Computed values

At the MACE-MPA-0 (machine-learned potential) level, the (101) U2N2Te surface (I4/mmm) (3.7 Å thick layer) shows a surface energy of 0.96 J/m².
According to PBEsol, the (001) face of Mg2YGa4 intermetallic (C2/c) (8.6 Å thick layer) has a surface energy of 1.01 J/m².